Calculated properties

Sr-Pt-Ga-Bi compound Sr2Pt4Ga3Bi in C222, point defect Li_Ga (4-fold site), site fraction 1/9 | BLYP (remark: doubtful: it includes the strain energy of another functional's geometry) | substitution energy: -0.9 eV
ordered NbAs0.25P0.75 in Cm, point defect Te_As (site 1 of 2), site fraction 1/4 | DFT-PBEsol | substitution energy: 1.3 eV